DFT results

compound  system  theory  remark  result
the reaction Mo(N(CH3)2)* + H* → Mo* + HN(CH3)2* on Mo(110)  -  RPBE//rev-vdW-DF2  this method puts whole depositions too far uphill  reaction energy relative to isolated adsorbed species, without coadsorbate interactions 0.41 eV
elementary step CH₃C(CH)OH* + * → CH₃C(CH)O* + H* on Ru(101̄5)  -  optB88-vdW//rev-vdW-DF2  not checked against measurements  reaction energy relative to isolated adsorbed species, without coadsorbate interactions -0.67 eV
otherwise H-passivated Si(001)-2×1 surface  reaction Cl* + H* → HCl(g) (recombinative desorption) at neighbouring atoms of two dimers in one row (Si-Cl and Si-H), 2.36 nm² supercell  rev-vdW-DF2//r2SCAN+rVV10  not checked against measurements  overall reaction energy, products separated 3.10 eV
the reaction H2* + F* → HF* + H* on Si-terminated C49-TiSi2(021) (axes a < c < b)  -  optB88-vdW//rev-vdW-DF2  not checked against measurements  reaction energy relative to isolated adsorbed species, without coadsorbate interactions 0.80 eV